{"compound": "ClF3 on the bare iridium (111) surface", "system": "coverage 0.98 per nm², reacted: split into Cl (on Ir) and 3 × F (on Ir), 3 Cl-F bonds opened", "method": "rev-vdW-DF2", "shortest F-Ir bond length between adsorbate and surface [angstrom]": 1.96}